Simulation summary

With HSE06 ΔSCF on r2SCAN geometries, we obtain for the H–vacancy complex (Hᵢ–V_O) in monoclinic hafnium dioxide (charge -1, on the O site with 4 Hf at 2.14 to 2.25 Å, atom: Hf with 1 H at 1.97 Å and 6 O at 2.07 to 2.28 Å, 2.0 Å from the defect) (remark: such values missed their lab check, which had only other elements; the frozen core may make Hf's shifts 10 to 20% too large) a Hf 4f core-electron binding energy shift (ΔCEBE) relative to the pristine lattice of -1.28 eV.
Calculations on a Hf atom (bonded to 1 H at 1.93 Å and 6 O at 1.96 to 2.42 Å; bonded to the added H; 1.4 Å into the amorphous HfO2 from the interface) at interstitial H (charge -1; 3.0 Å into the amorphous HfO2 from the interface) in a stack of amorphous HfO₂/amorphous SiO₂ heterostructure with HSE06 ΔSCF (remark: atoms' shifts narrowly missed their lab check; one small model of the interface; the frozen core made Hf's shifts 21% too large in test molecules) yield a ΔEB(Hf 4f) referenced to the average line position inside the a-HfO₂ layer without the defect of -0.39 eV.
With r2SCAN ΔSCF, we obtain for the N–F complex (NO–FO) in ordered Hf₀.₅Zr₀.₅O₂ (Pc) (polar orthorhombic phase, Hf and Zr in alternate (001) planes, charge 0, on the O site with 2 Zr at 2.04 to 2.16 Å and 1 Hf at 2.13 Å and the O site with 2 Hf at 2.12 to 2.24 Å and 2 Zr at 2.15 to 2.26 Å, atom: Hf with 5 O at 2.07 to 2.18 Å, 1 N at 2.17 Å and 1 F at 2.26 Å, 2.2 Å from the defect) (remark: such values missed their lab check, which had only other elements; the frozen core may make Hf's shifts 10 to 20% too large) a Hf 4f core-electron binding energy shift (ΔCEBE) relative to the pristine lattice of -0.17 eV, a Hf 4f initial-state CLS vs. defect-free bulk of -0.10 eV and a final-state contribution to the Hf 4f core-level shift relative to the perfect crystal of -0.07 eV.
Calculations on a Hf atom (bonded to 7 O at 2.07 to 2.38 Å and 1 F at 2.61 Å; bonded to the added F; 3.4 Å into the amorphous HfO2 from the electrode's outer plane) at F on O's site (1.9 Å into the amorphous HfO2 from the electrode's outer plane) in a stack of sandwich of non-crystalline HfO₂ between TiN(001) slabs (oxygen content raised by 5.2 atoms per nm²) with PBEsol ΔSCF on r2SCAN geometries (remark: atoms' shifts narrowly missed their lab check; one small model of the interface; the stack has a lower, rebuilt form; the shift's zero is unsure by a few tenths of an eV; the frozen core made Hf's shifts 21% too large in test molecules) yield a Hf 4f XPS chemical shift from the mean binding energy 3–5.5 Å from the metal electrode in defect-free amorphous HfO₂ of 0.66 eV, a Hf 4f core-level shift in the initial-state approximation, referenced to the average over sites 3–5.5 Å from the metal in defect-free a-HfO₂ of 0.88 eV and a core-hole screening contribution to the Hf 4f binding energy shift, referenced to the average over sites 3–5.5 Å from the metal in defect-free a-HfO₂ of -0.22 eV.
With PBEsol ΔSCF on HSE06 geometries, we obtain for a Hf atom (bonded to 6 O at 1.93 to 2.79 Å; 2.5 Å from the defect's centre; 1.1 Å into the amorphous HfO2 from the interface) at an O vacancy (charge +2; 1.0 Å into the amorphous Al2O3 from the interface) in a stack of amorphous HfO₂/amorphous Al₂O₃ heterostructure (remark: atoms' shifts narrowly missed their lab check; one small model of the interface; includes a wider rearrangement of the stack; the frozen core made Hf's shifts 21% too large in test molecules) a ΔEB(Hf 4f) referenced to the average line position inside the a-HfO₂ layer without the defect of 0.39 eV, a ΔE_init(Hf 4f) relative to the mean binding energy inside defect-free a-HfO₂ of 0.22 eV and a screening contribution to the Hf 4f binding-energy shift with respect to the average inside the a-HfO₂ without the defect of 0.17 eV.
With r2SCAN ΔSCF on HSE06 geometries, we obtain for a Hf atom (bonded to 5 O at 2.02 to 2.42 Å and 1 N at 2.16 Å; bonded to the added N; 0.3 Å into the amorphous HfO2 from the interface) at an O vacancy with added NH (charge 0; 1.2 Å into the amorphous InGaZn4O7 from the interface) in a stack of amorphous HfO2 on amorphous InGaZn4O7 (remark: atoms' shifts narrowly missed their lab check; one small model of the interface; the frozen core made Hf's shifts 21% too large in test molecules) a Hf 4f chemical shift relative to the same atom in the absence of the defect of -0.10 eV.
Calculations on a Hf atom (bonded to 7 O at 2.04 to 2.28 Å; 2.5 Å from the defect's centre; 1.4 Å into the orthorhombic Hf0.5Zr0.5O2 from the interface) at an O vacancy (charge 0; 0.7 Å into the amorphous SiO2 from the interface) in a stack of orthorhombic Hf0.5Zr0.5O2(100) on amorphous SiO2 with r2SCAN ΔSCF on HSE06 geometries (remark: atoms' shifts narrowly missed their lab check; one small model of the interface; the alloy is an ordered stand-in; atoms move off their sites; the frozen core made Hf's shifts 21% too large in test molecules) yield a Hf 4f chemical shift relative to the same atom in the absence of the defect of -0.20 eV.